Computed values

Crystal  Space group  Functional  Result
Be4MgS3Se2  Imm2, No. 44  r²SCAN+rVV10, without spin-orbit coupling, averaged at 300 K, over all directions  ⟨mh*⟩ 0.52 m_e
Na4MgWN4  I222  HSE06  mean atomic volume 15 Å^3/atom
Ni2Al5Ge  P21/m  r2SCAN  mean atomic volume 14 Å^3/atom
Ba2CsHf2O12RbTa2  Pmma, No. 51  r2SCAN  calculated E_gap 1.9 eV
CaN18Si17Ti36  P-6m2, No. 187  r2SCAN  calculated density 4.64 g/cm^3; decomposition energy (negative if stable) 104 meV atom⁻¹; crystal binding energy relative to isolated atoms 5.94 eV per atom; DOS at EF 0.37 per eV per atom
IrLaOP  P4/nmm, No. 129  r2SCAN  calculated E_gap 0.0 eV
As16Sr9Te9  Pmn21, No. 31  HSE06  calculated min. direct gap 0.92 eV; calculated fundamental gap including spin–orbit effects 0.75 eV
B2 MgTl  Pm-3m, No. 221  r2SCAN  bulk elastic modulus 41 GPa